Calculated properties

DFT-r2SCAN predicts that La2Cu7Zn3 (space group P2/m) has an absorption of a small sphere in water (400 to 700 nm) of 26 μm²/μm³ and an absorption of a small sphere in water (700 to 1350 nm) of 2.9 μm²/μm³.

DFT-r2SCAN predicts that Ca$_{2}$SnGe (space group Amm2, #38) has an absorption of a small sphere in water (400 to 700 nm) of 9.8 μm²/μm³ and an absorption of a small sphere in water (700 to 1350 nm) of 4.8 μm²/μm³.

DFT-r2SCAN predicts that CaAg3Rh4O12 (space group Im-3) has an absorption of a small sphere in water (400 to 700 nm) of 14 μm²/μm³ and an absorption of a small sphere in water (700 to 1350 nm) of 5.1 μm²/μm³.

DFT-r2SCAN predicts that Yb$_{2}$ScSbO$_{6}$ (space group P2$_{1}$/c, #14) has an absorption of a small sphere in water (400 to 700 nm) of 6.1 μm²/μm³ and an absorption of a small sphere in water (700 to 1350 nm) of 5.6 μm²/μm³.

DFT-r2SCAN predicts that Y$_{2}$PdIn$_{8}$ (space group P4/mmm, #123) has an absorption of a small sphere in water (400 to 700 nm) of 13 μm²/μm³ and an absorption of a small sphere in water (700 to 1350 nm) of 3.8 μm²/μm³.

DFT-r2SCAN gives NbPd$_{2}$Al$_{3}$ (space group P4/mmm, #123) an absorption of a small sphere in water (400 to 700 nm) of 17 μm²/μm³ and an absorption of a small sphere in water (700 to 1350 nm) of 5.2 μm²/μm³.

DFT-r2SCAN predicts that RhPtGa$_{2}$ (space group P4/mmm, #123) has an absorption of a small sphere in water (400 to 700 nm) of 17 μm²/μm³ and an absorption of a small sphere in water (700 to 1350 nm) of 6.1 μm²/μm³.

DFT-r2SCAN gives ScPt2B (space group P6222) an absorption of a small sphere in water (400 to 700 nm) of 12 μm²/μm³ and an absorption of a small sphere in water (700 to 1350 nm) of 4.4 μm²/μm³.

r²SCAN+rVV10 gives Y$_{8}$Ge$_{3}$Te$_{4}$Se (space group R-3m, #166) an absorption of a small sphere in water (400 to 700 nm) of 14 μm²/μm³ and an absorption of a small sphere in water (700 to 1350 nm) of 5.8 μm²/μm³.

DFT-r2SCAN gives Na$_{3}$B$_{20}$ (space group Cmmm, #65) an absorption of a small sphere in water (400 to 700 nm) of 2.0 μm²/μm³ and an absorption of a small sphere in water (700 to 1350 nm) of 17 μm²/μm³.

DFT-r2SCAN predicts that Sc$_{3}$HfP$_{4}$ (space group Cmmm, #65) has an absorption of a small sphere in water (400 to 700 nm) of 12 μm²/μm³ and an absorption of a small sphere in water (700 to 1350 nm) of 9.4 μm²/μm³.

DFT-r2SCAN predicts that La$_{2}$IrPd$_{3}$Sn$_{4}$ (space group P-4m2, #115) has an absorption of a small sphere in water (400 to 700 nm) of 23 μm²/μm³ and an absorption of a small sphere in water (700 to 1350 nm) of 6.9 μm²/μm³.

DFT-r2SCAN gives shandite-type Pd$_{3}$Tl$_{2}$S$_{2}$ an absorption of a small sphere in water (400 to 700 nm) of 21 μm²/μm³ and an absorption of a small sphere in water (700 to 1350 nm) of 8.2 μm²/μm³.

DFT-r2SCAN gives Cu4Zn5 (space group I4/mmm) an absorption of a small sphere in water (400 to 700 nm) of 17 μm²/μm³ and an absorption of a small sphere in water (700 to 1350 nm) of 1.8 μm²/μm³.

DFT-r2SCAN gives Pd$_{3}$CuZn$_{2}$ (space group Cmmm, #65) an absorption of a small sphere in water (400 to 700 nm) of 21 μm²/μm³ and an absorption of a small sphere in water (700 to 1350 nm) of 5.4 μm²/μm³.

DFT-r2SCAN gives Y$_{2}$RuAu (space group P4/mmm, #123) an absorption of a small sphere in water (400 to 700 nm) of 22 μm²/μm³ and an absorption of a small sphere in water (700 to 1350 nm) of 5.5 μm²/μm³.